Calculated properties

Formula, Case, Functional, Remark, Energy relative to 3 perovskite CaHfO3 + 1 rock-salt CaO [meV per formula unit]
RP-type layered perovskite Ca₄Hf₃O₁₀, stress σ = 0, HSE06 on r2SCAN+rVV10 geometries, not checked against measurements; the Ruddlesden-Popper cell can't hold tilts that may lower it, 228.0